Simulation summary

polar orthorhombic (Pca21) HfO2 with Mg on 6.25% of the cation sites and compensating vacancies on 3.12% of the O sites, (001) film, +2% biaxial strain, one Hf30Mg2O62 SQS by r2SCAN+rVV10 → mean Bader charge of Mg 1.77 e, mean Bader charge of Hf 2.73 e, mean Bader charge of O -1.38 e
β-carborundum, Zn atom occupying a Si lattice site (Zn(Si)) by DD-RSH-CAM (remark: a charge may not be stable) → emission width at 300 K (electron capture at charge 0) 0.37 eV
A-type lanthanum sesquioxide, complex of a H interstitial defect and a N atom occupying an O lattice site (H(i)–N(O)), charge 0, at a 6-fold site of O, C3v symmetry, atom: the defect's N, with 1 H, 6 La and 5 O as neighbours by r2SCAN → single-atom (Einstein) wavenumber (stiffest axis, with all other atoms held) 934 cm-1, single-atom (Einstein) wavenumber (middle axis, with all other atoms held) 270 cm-1, single-atom (Einstein) wavenumber (softest axis, with all other atoms held) 268 cm-1
PtLuSi (Pnma), r2SCAN-optimized geometry with lattice parameters b < a < c by LAK → ballistic conductance per area (across the (111) plane) 0.505 ×10¹⁵ S/m²
amorphous In-Ga-Zn-O (In:Ga:Zn = 1:3:6), O atom (of a hydroxyl; neighbours Ga at 1.98 Å (which has 4 O), Zn at 2.07 Å (5 O), Zn at 2.10 Å (4 O); H at 0.975 Å; 0.97 Å from the defect) at interstitial H (charge -1; as a hydroxyl; nearest metals Ga at 2.4 Å, Zn at 2.5 Å, Zn at 2.6 Å, Zn at 2.7 Å and Ga at 2.9 Å) by LAK on r2SCAN geometries (remark: such values missed their lab check; a learned potential made the glass; metals trap two of the electrons, and in HSE06 such forms are almost never as stable as charge +1; includes a lasting rearrangement of the glass) → quadrupole coupling C_Q of ¹⁷O -5.96 MHz, field-gradient asymmetry η 0.06
beta-Ga2O3 (C2/m), Tc at the Ga position, on the Ga site with 4 O neighbours at a mean 1.84 Å, net spin 1 μB at charge +3 and 2 μB at charge +2, in a metastable form at charge +2 by HISS (remark: this method missed its lab check) → transition level above valence band (+3/+2) 1.33 eV, transition level below conduction band (+3/+2) 4.06 eV
neon–sodium neutral-atom pair in isolation, lowest-lying state found, central collision (b = 0), energy in the centre-of-mass frame by scalar-relativistic ωB97M-V (remark: not checked against measurements) → distance of closest approach (at 1 eV) 1.768 Å, distance of closest approach (at 3 eV) 1.514 Å, distance of closest approach (at 10 eV) 1.258 Å, distance of closest approach (at 30 eV) 1.033 Å, distance of closest approach (at 100 eV) 0.744 Å, distance of closest approach (at 300 eV) 0.4976 Å
F⁺ fragment ion production via e⁻ + GaHF2 → GaHF + F⁺ + 2e⁻ in the gas phase by r2SCAN-D4//ωB97X-D3(BJ) (remark: not checked against measurements) → thermochemical threshold energy at 0 K 22.89 eV
Ga DB (As_2O back-bonded) near Al2O3/In0.5Ga0.5As(001) with cation termination, 0.5 Å into the In0.5Ga0.5As from interface 2, the lower cation-terminated (001) face of In0.5Ga0.5As against Al2O3, total charge 0, reaction: Ga-H + H′2 → Ga-H′ + HH′ by HSE06 (remark: one path at one site in one model; not checked against measurements) → reverse barrier 0.76 eV
P21/c Hf0.5Zr0.5O2 with 3.12% of the cations replaced by Al and 3.12% by Ta, zero stress, one Hf15Zr15AlTaO64 special quasirandom structure (SQS) by HSE06 → mean static permittivity (at fixed strain) 18.5, lowest principal static permittivity (at fixed strain) 15.6, middle principal static permittivity (at fixed strain) 19.0, highest principal static permittivity (at fixed strain) 20.7
gas-phase dissociation SiH2Me → SiH2 + CH3 by B2GP-PLYP-D3(BJ)//ωB97X-D3(BJ) (remark: not checked against measurements) → bond dissociation energy at 0 K 2.78 eV
amorphous Si3N4, surface groups: 4.3 NH2/nm² + 4.3 NH/nm², tetrakis(tert-butoxo)hafnium adsorbed on a full inhibitor layer of acetic acid (bound by AcOH + NH2* → C2H3O2* + NH3; 4.3 per nm²), in-plane cell area 1.16 nm² by r2SCAN+rVV10 (remark: crowded by its periodic images; one patch of a glass that a learned potential made; the slab has a lower form) → shortest distance from the molecule's Hf to an inhibitor's H 3.04 Å, height of the precursor's Hf above the undisturbed layer's top heavy atom 2.3 Å, net Bader charge of the adsorbed molecule 0.02 e
a-InGaZnO4 (cooling rate 270 K/ps), Ga atom (bonded to 4 O; 3.92 Å from the defect) at an O vacancy holding one H (charge -1; as H on metal; the missing O was bonded to 1 In, 1 Ga and 2 Zn; nearest metals Zn at 1.8 Å, In at 2.0 Å, Ga at 2.2 Å, Zn at 2.3 Å and In at 3.4 Å) by LAK on r2SCAN geometries (remark: such values missed their lab check; a learned potential made the glass; it may ionize in a larger cell; metals trap two of the electrons, and in HSE06 such forms are almost never as stable as charge +1; includes a lasting rearrangement of the glass; the sign means little, as η is near 1) → quadrupole coupling C_Q of ⁷¹Ga -14.5 MHz
the reaction CH2C* → CH2* + C* on W(110) by harmonic transition-state theory on RPBE//rev-vdW-DF2 → log10 of the forward rate constant in s⁻¹ (200 °C) 0.8, log10 of the forward rate constant in s⁻¹ (300 °C) 3.0, log10 of the forward rate constant in s⁻¹ (400 °C) 4.6, log10 of the backward rate constant in s⁻¹ (300 °C, per site at unit coverages) 0.8
HfO2(-111) (monoclinic, hydroxylated, terminal OH 2.3/nm², bridging OH 2.3/nm²), band of the O-H stretch of weakly hydrogen-bonded OH bonded to Hf (the higher in wavenumber of 2 such; one mode per cell) at the reacting site after the step O-H* + HfI4 → O-HfI3* + HI, 1.3 nm² per periodic cell by r2SCAN+rVV10 (remark: not checked against measurements; the product may have lower forms) → infrared intensity (per cell, field normal to the surface) 18 km/mol
scission of surface-bound SiH2CH2CHCH2 into surface-bound CH2CHCH2 and SiH2 on the Co/Si termination of CoSi(100) by rev-vdW-DF2 (remark: not checked against measurements) → reaction energy (each species adsorbed separately) 0.34 eV
bare Cu(111), reaction [CH3S]* + Ru(EtCp)2 → EtCp* + [CH3S]Ru(EtCp) (Ru(EtCp)2 = bis(ethylcyclopentadienyl)ruthenium) at a full inhibitor layer of methanethiol (bound by MeSH → CH3S* + ½ H2; 6.1 per nm²), less one molecule per cell,, 1.48 nm² cell, gas at 10 Pa by transition-state theory on r2SCAN+rVV10 (remark: not checked against measurements; a lower path may exist; from a constrained structure, not a true saddle; the products lie above the transition state; with estimated vibrations) → log10 of the net rate per site in s⁻¹, ignoring competing reactions (150 °C) -28.8, log10 of the net rate per site in s⁻¹, ignoring competing reactions (250 °C) -22.7, log10 of the net rate per site in s⁻¹, ignoring competing reactions (350 °C) -18.6
amorphous In-Ga-Zn-O (In:Ga:Zn = 4:1:1), O atom (bonded to 4 In; 3.20 Å from the defect) at an O vacancy holding two H (charge +2; as one H on metal and a hydroxyl; the missing O was bonded to 3 In and 1 Zn; nearest metals Zn at 1.9 Å, In at 2.1 Å, In at 2.2 Å, In at 2.4 Å and In at 3.6 Å) by LAK on r2SCAN geometries (remark: such values missed their lab check; a learned potential made the glass) → quadrupole coupling C_Q of ¹⁷O -1.02 MHz
P42/nmc Al:HfO2 (12.5% Al on the cation sublattice, 3.12% compensating V_O on the O sublattice, dopants filling adjacent (010) cation planes in sequence, indexed in the polar-phase cell), relaxed lattice, Hf28Al4O62 simulation cell by r2SCAN+rVV10 (remark: not checked against measurements) → shortest edge of the pseudocubic cell 5.003 Å, middle edge of the pseudocubic cell 5.045 Å, longest edge of the pseudocubic cell 5.107 Å
H⁺ bonded to O at the 180° (11-20) domain wall in wurtzite ZnO, a-plane (armchair) inversion domain boundary, q = +1, one defect in every 116 Å² of boundary, no bowing during motion by HSE06 on r2SCAN+rVV10 geometries (remark: not checked against measurements) → barrier for the same area of wall without the defect 0.965 eV
ordinary bond between two C atoms close to where SiO2 meets the polar faces of 4H-SiC (interface model 4), 1.1 Å into the 4H-SiC from interface 1, the Si face, (0001), of 4H-SiC against SiO2, total charge 0, reaction: C-C + H2 → C-H + H-C by r2SCAN+rVV10 + transition-state theory with a kT/h prefactor (remark: one path at one site in one model; not checked against measurements) → log10 of the zero-point-corrected forward rate per second (at 125 °C) -29.2, log10 of the zero-point-corrected forward rate per second (at 400 °C) -11.8, log10 of the zero-point-corrected reverse rate per second (at 125 °C) -28.4, log10 of the zero-point-corrected reverse rate per second (at 400 °C) -11.3
clean GaN(10-10) with its in-plane lattice constants changed by +3.0%, neutral Si atom on Ga's site, in-plane supercell area 1.40 nm² by r2SCAN+rVV10 → Bader charge of the Si atom (in the top atomic layer) 2.31 e, Bader charge of the Si atom (in the second atomic layer) 3.13 e, Bader charge of the Si atom (in the third atomic layer) 3.11 e, Bader charge of the Si atom (in the fourth atomic layer) 3.11 e, Bader charge of the Si atom (in the sixth atomic layer) 3.11 e
gas-phase dissociative ionization e⁻ + GeCl3(dmae) → GeCl3⁺ + dmae + 2 e⁻, dmae: 2-dimethylaminoethoxo by B2GP-PLYP-D3(BJ)//ωB97X-D3(BJ) (remark: not checked against measurements) → thermochemical threshold energy at 0 K 12.44 eV
trisilylamine adsorbed on bare Ge(100), with buckled dimers (p(2×2)), 0.78 intact molecules per nm² by r2SCAN+rVV10 (remark: this method missed its lab check; at best metastable, as a reacted form is lower in r2SCAN+rVV10) → adsorption energy (negative if bound) -0.80 eV